| formula | symmetry | method | mass per unit volume [g/cm^3] | nearest-neighbor distance averaged over all atoms [Å] | unit cell dimension a [Å] | lattice parameter b [Å] | lattice constant c [Å] | mean Al–neighbor distance (4 nearest neighbors) [Å] |
|---|---|---|---|---|---|---|---|---|
| Al₃GaAs₂Sb₂ | #25 | PBEsol | 4.359 | 2.527 | 4.187 | 8.375 | 5.910 | 2.565 |